Computed values

With DFT-r2SCAN, we obtain for an O atom (bonded to 2 Ga and 1 Zn; 3.01 Å from the defect) at an O vacancy holding one H (charge +1; as H on metal; the missing O was bonded to 1 In, 1 Ga and 2 Zn; nearest metals In at 2.0 Å, Zn at 2.1 Å, Zn at 2.3 Å, Ga at 2.5 Å and In at 3.6 Å) in amorphous 3:2:1 indium-gallium-zinc oxide (remark: such values missed their lab check; a learned potential made the glass; includes a lasting rearrangement of the glass) a quadrupole coupling C_Q of ¹⁷O of 6.00 MHz and a field-gradient asymmetry η of 0.15. Calculations on B substituting for Si paired with B substituting for C in 3C-carborundum (F-43m) (3C polytype, charge +1, spin 1/2, about Cs symmetry, nucleus: B with 3 Si at 1.93 to 1.99 Å, part of the defect and with the most spin) with r²SCAN on HSE06 geometries (remark: probably depends on the cell's size; in a test radical the isotropic part was over 25% off the all-electron value) yield an isotropic ¹¹B hyperfine coupling a of 19.9 MHz and an axial ¹¹B hyperfine coupling b (A∥ = a + 2b) of 17.2 MHz. Calculations on Ga on Mg's site in MgO (Fm-3m) (net spin 0 μB at charge +1 and 1 μB at charge 0) with DFT-r2SCAN (remark: one charge is never the lowest (negative U); such values missed their lab check) yield a relaxation energy (charge +1, from the geometry of charge 0) of 1.75 eV, a Huang Rhys factor (charge +1, from the geometry of charge 0) of 24, an effective phonon energy (charge +1, along the +1/0 configuration coordinate) of 71 meV, an effective phonon energy (charge 0, along the +1/0 configuration coordinate) of 62 meV and an emission width at 0 K (hole capture at charge 0) of 0.84 eV. Calculations on a shorted MFM stack of RuAl(110)/o-Hf0.5Zr0.5O2(001) (Pca21)/RuAl(110) (8 cation planes thick, ordered alloy, CsCl-type RuAl strained to fit the film, abrupt single-domain model, polarization counted from cubic fluorite, with 1 O added for each outermost cation at its top interface, polarized toward the top interface, at the interface that the polarization points away from) with r²SCAN+rVV10 (remark: not checked against measurements) yield an areal density of contacts from the film's Zr to the electrode's Ru of 6.3 per nm², a shortest length of contacts from the film's Zr to the electrode's Ru of 2.70 Å, a mean length of contacts from the film's Zr to the electrode's Ru of 3.25 Å, an areal density of contacts from the film's Hf to the electrode's Ru of 6.3 per nm², a shortest length of contacts from the film's Hf to the electrode's Ru of 2.75 Å and a mean length of contacts from the film's Hf to the electrode's Ru of 3.31 Å. Calculations on the reaction N(surface) + 3 HF(g) → 3 F(surface) + NH3(g) on F-modified AlN(0001) surface (3 F per 4 top Al) after exchanging 1.0 N per nm² for 3 F each (1.00 nm² supercell) with rev-vdW-DF2//r²SCAN+rVV10 (remark: not checked against measurements; a rebuilt layer, which a real surface needn't reach; the polar slab has an unscreened field) yield a mean reaction energy (from zero up to this coverage) of -3.91 eV. With DFT-r2SCAN, we obtain for a Ga DB (As_2O back-bonded) near Al2O3/In0.5Ga0.5As(001) with cation termination (0.5 Å into the In0.5Ga0.5As from interface 2, the lower cation-terminated (001) face of In0.5Ga0.5As against Al2O3, total charge 0, reaction: Ga-Cl + H2O → Ga-OH + HCl) (remark: one path at one site in one model; not checked against measurements) a forward barrier of 1.66 eV, a reverse barrier of 0.04 eV and a reaction energy (final less initial state) of 1.61 eV. Calculations on an N atom (in C5H14NSi; bonded to 2 C and Si, and to Ti of the surface) of reacted SiMe3(NMe2) (split into C5H14NSi (on Ti) and H (on Ti)) on clean Ti(0001) (adsorption density 0.84 nm⁻²) with r²SCAN ΔSCF on r²SCAN+rVV10 geometries (remark: its lab check passed, but had no case like this; other products may be lower) yield a core-level N 1s binding energy (from the Fermi level, calibrated to one measured line) of 399.43 eV. With HISS, we obtain for interstitial O near the interface of amorphous Al2O3 on amorphous In3GaZn2O8 (1.3 Å into the amorphous Al2O3 from interface 1, bonded to 2 O at charge +2, bonded to 3 Al at charge -2, Fermi level at the VBM of amorphous In3GaZn2O8, against O2 molecules) (remark: one site in one model; includes a wider rearrangement of the stack; not converged with the cell's size; not checked against measurements) a formation energy (charge 0) of 1.57 eV.